HSE06 gives nickel stannate (#148) (-1.5% uniaxial strain along [11-20]) a volume per atom of 11.0 Å³/atom.